crystal & space group & system & functional & static dielectric constant κ \\
\hline
N$_6$Zn & #5 & - & r2SCAN & 5.0 \\
CdCsLiO$_2$ & #12 & - & r2SCAN & 10.6 \\
Br$_4$Cs$_3$Rb & #65 & - & r2SCAN & 5.2 \\
Br$_2$CdClK & #11 & on the lattice of RbCdClBr2 & r2SCAN & 9.1 \\